DFT results

transition-state theory on RPBE with r²SCAN+rVV10's prefactor gives a single Cu adatom at a close-packed Cu(100) step with Si occupying half of the edge sites in alternation (remark: the same calculation in r2SCAN+rVV10 missed its lab check on barriers; the added element's arrangement is assumed) a rate per path of hopping on the terrace (25 °C) of 6000 s⁻¹, a rate per path of hopping on the terrace (100 °C) of 350000 s⁻¹, a rate per path of hopping on the terrace (250 °C) of 3.6e+07 s⁻¹ and a rate per path of hopping on the terrace (400 °C) of 4.7e+08 s⁻¹.